| Compound | Symmetry | System | Method | Remark | Isotropic ²⁹Si hyperfine coupling a [MHz] | Axial ²⁹Si hyperfine coupling b (A∥ = a + 2b) [MHz] |
|---|---|---|---|---|---|---|
| diamond cubic silicon | Fd-3m | substitutional silver dopant (Ag_Si), charge 0, spin 1/2, about Cs symmetry, nucleus: Si with 3 Si at 2.33 to 2.35 Å and 1 Ag at 2.47 Å, with the most spin, mean of 2 alike | DD-PBE0 on HSE06 geometries | not the lowest state that a search found; not HSE06's ground state; may be spin-contaminated; sensitive to the k-mesh; rough, as it's sensitive to the k-mesh; the isotropic part lacks core polarization | -93.9 | -28.3 |